formula, case, method, remark, 298 K enthalpy referenced to the isolated reactants [kJ mol⁻¹]
reactant complex of the gas-phase reaction Al(CH3CH(CH3)O)(CH3)2 + SiH3OSiOSiH3 → Al(Si(CH3)(OSiH3)2)(CH3CH(CH3)O)(CH3), "singlet; second reactant: a molecular model of a twofold Si, which is a silylene; surface modeled: silica", PBE0-D3(BJ)//ωB97X-D3(BJ), not checked against measurements, -89.2
product complex of the gas-phase reaction Si(CH3)3(N(CH3)2) + B(OH)(OSiH3)2 → Si(CH3)3(OB(OSiH3)2) + HN(CH3)2, singlet; second reactant: a molecular model of boron's hydroxyl; surface modeled: silica, r2SCAN-D4//ωB97X-D3(BJ), not checked against measurements, -119.9
product complex for the gas-phase ligand-exchange reaction Al(C2H5)3 + AlH3 → AlH(C2H5)2 + AlH2(C2H5), singlet state, ωB97M-V//ωB97X-D3(BJ), not checked against measurements, -138.6
an intermediate of the gas-phase reaction HfCl4 + SiH3OSiOSiH3 → Hf(SiCl(OSiH3)2)Cl3, "singlet, with both the old and the new bonds; second reactant: a molecular model of a twofold Si, which is a silylene; surface modeled: silica", PW6B95-D3(BJ)//ωB97X-D3(BJ), not checked against measurements, -105.6
product complex of the gas-phase silylation Ni(acac)2 + SiH4 → Ni(SiH3)(acac) + Hacac, "triplet; Hacac: acetylacetone (enol), acac: acetylacetonate", PW6B95-D3(BJ)//ωB97X-D3(BJ), not checked against measurements; a ground state's spin is unsure, 84.4
reactant complex of the gas-phase oxidative addition Ru(dmbd)(CO)2 + CH3OH → RuH(CH3O)(dmbd)(CO)2, "singlet; dmbd: 2,3-dimethylbutadiene", r2SCAN-D4//ωB97X-D3(BJ), not checked against measurements, -69.9
gas-phase complex formed by MoOF4 and Si(NH2)(OSiH3)3 before they react to give MoO(NHSi(OSiH3)3)F3 with loss of HF, singlet; second reactant: a molecular model of an amino group on oxide; surface modeled: silicon oxynitride, PBE0-D3(BJ)//ωB97X-D3(BJ), not checked against measurements, -85.6
exit-channel complex of the gas-phase HfF4 + SiH4 → Hf(SiH3)F3 + HF silylation, singlet state, PBE0-D3(BJ)//ωB97X-D3(BJ), not checked against measurements, 168.0
an intermediate of the gas-phase protolysis MoO2I2 + N2H4 → MoO2(NH2NH)I + HI, "singlet, whose only reacting bonds are the old H-N and the new Mo-N", PW6B95-D3(BJ)//ωB97X-D3(BJ), not checked against measurements, 3.7
intermediate complex in the ligand exchange MoCl5 + BH3 → MoHCl4 + BH2Cl in the gas phase, "doublet, with both the old and the new bonds", r2SCAN-D4//ωB97X-D3(BJ), not checked against measurements, -88.3
pre-reactive complex in the gas-phase reaction of HCl with SiH(NH2)3 to give H2 and SiCl(NH2)3, singlet; second reactant: a molecular model of a hydride on nitride; surface modeled: silicon nitride, r2SCAN-D4//ωB97X-D3(BJ), not checked against measurements, -39.9
"reactant-side complex (gas-phase oxidative addition, Ru(CH2CHCHCH2)(CO)2 + SiH2Cl2 → RuH(CH2CHCHCH2)(SiHCl2)(CO)2)", singlet state, PW6B95-D3(BJ)//ωB97X-D3(BJ), not checked against measurements, -50.0
reactant complex of the gas-phase oxidative addition Mo(CH2CHCH2)Cp(CO) + SiH2Cl2 → MoH(CH2CHCH2)(SiHCl2)Cp(CO), singlet state, r2SCAN-D4//ωB97X-D3(BJ), not checked against measurements, -63.6
product complex for the gas-phase ligand-exchange reaction NbBr5 + AlH3 → NbHBr4 + AlH2Br, singlet state, ωB97M-V//ωB97X-D3(BJ), not checked against measurements, -188.6
product complex for the gas-phase ligand-exchange reaction GaF3 + BH3 → GaHF2 + BH2F, singlet state, ωB97M-V//ωB97X-D3(BJ), not checked against measurements, -182.7
the reactant complex of the gas-phase reaction SiCl3(CH2CH2CH3) + Si(O)(OSiH3)3 → SiCl3(CH2CH2CH2) + Si(OH)(OSiH3)3, "doublet; second reactant: a molecular model of a non-bridging oxygen, which is an Si-O radical; surface modeled: silica", r2SCAN-D4//ωB97X-D3(BJ), not checked against measurements, -25.0
an intermediate of the gas-phase silylation RhCl(CO)2 + SiH2Cl2 → Rh(SiHCl2)(CO)2 + HCl, "singlet, whose only reacting bonds are the old Rh-Cl and the new Rh-Si", PW6B95-D3(BJ)//ωB97X-D3(BJ), not checked against measurements, -83.3
the product complex of the gas-phase reaction CH3C(O)OH + Si(O)(OSiH3)3 → CH2C(O)OH + Si(OH)(OSiH3)3, "doublet; second reactant: a molecular model of a non-bridging oxygen, which is an Si-O radical; surface modeled: silica", PW6B95-D3(BJ)//ωB97X-D3(BJ), not checked against measurements, -136.6
intermediate complex in the ligand exchange Rh(CH2CHCH2)3 + BCl3 → Rh(CH2CHCH2)2Cl + BCl2CH2CHCH2 in the gas phase, "singlet spin state, old bonds retained alongside the new", PBE0-D3(BJ)//ωB97X-D3(BJ), not checked against measurements, -95.7
intermediate complex in the ligand exchange AlCl3 + AlH3 → AlHCl2 + AlH2Cl in the gas phase, "singlet spin state, old bonds retained alongside the new", PW6B95-D3(BJ)//ωB97X-D3(BJ), not checked against measurements, -141.2
reactant complex of the gas-phase reaction MoO2Br2 + Si(OH)(OSiH3)3 → MoO2(OSi(OSiH3)3)Br + HBr, singlet; second reactant: a molecular model of a lone silanol; surface modeled: silica, r2SCAN-D4//ωB97X-D3(BJ), not checked against measurements, -40.0
gas-phase pre-insertion complex of MoOF4 and SiF2 leading to MoO(SiF3)F3, singlet state, r2SCAN-D4//ωB97X-D3(BJ), not checked against measurements, -35.1
"reactant-side complex (gas-phase oxidative addition, NiCl2 + Si2H6 → Ni(SiH3)2Cl2)", multiplicity = 3, PBE0-D3(BJ)//ωB97X-D3(BJ), not checked against measurements, -41.3
product complex for the gas-phase ligand-exchange reaction MoCl5 + Zn(C2H5)2 → Mo(C2H5)Cl4 + Zn(C2H5)Cl, 2S+1 = 2, r2SCAN-D4//ωB97X-D3(BJ), not checked against measurements, -162.4
product complex (PC) of SiCl3(CH2CH2CH3)(g) + Si(OCH3)(OSiH3)3(g) → SiCl2(OCH3)(CH2CH2CH3)(g) + SiCl(OSiH3)3(g), singlet; second reactant: a molecular model of a methoxy group; surface modeled: silica, ωB97M-V//ωB97X-D3(BJ), not checked against measurements, -37.6
the product complex of the gas-phase ligand exchange RuF5 + SiH2Cl2 → RuClF4 + SiH2ClF, quartet, PW6B95-D3(BJ)//ωB97X-D3(BJ), not checked against measurements, -141.0
reactant complex of the gas-phase reaction Mo(cyclo[CH2CHCHCHCHCHCH])(CO)2 + B(OH)(OSiH3)2 → MoH(cyclo[CH2CHCHCHCHCHCH])(OB(OSiH3)2)(CO)2, singlet; second reactant: a molecular model of boron's hydroxyl; surface modeled: silica, PBE0-D3(BJ)//ωB97X-D3(BJ), not checked against measurements, -120.0
product complex of the gas-phase silylation Ru(Me-amd)2(CO)2 + SiH4 → Ru(Me-amd)(SiH3)(CO)2 + HMe-amd, "singlet; HMe-amd: N,N'-dimethylacetamidine, Me-amd: N,N'-dimethylacetamidinate", r2SCAN-D4//ωB97X-D3(BJ), not checked against measurements, -91.7
reactant complex of the gas-phase abstraction Ta((CH3)3CN)(N(CH3)2)3 + H → Ta(CH3C(CH2)(CH3)N)(N(CH3)2)3 + H2, 2S+1 = 2, ωB97M-V//ωB97X-D3(BJ), not checked against measurements, -30.1
the product complex of the gas-phase silylation Pt(CH2CHCH2)2 + SiH4 → Pt(CH2CHCH2)(SiH3) + CH3CHCH2, singlet, r2SCAN-D4//ωB97X-D3(BJ), not checked against measurements, -113.2
"reactant-side complex (gas-phase silylation, TaF5 + SiH2Cl2 → Ta(SiHCl2)F4 + HF)", singlet state, PBE0-D3(BJ)//ωB97X-D3(BJ), not checked against measurements, -25.2
product complex of the gas-phase ligand exchange Cu(dmap)2 + Si2H6 → CuH(dmap) + CH3N(CH3)CH2CH(CH3)OSiH2SiH3, doublet; dmap: 1-dimethylamino-2-propoxide, PW6B95-D3(BJ)//ωB97X-D3(BJ), not checked against measurements, -38.3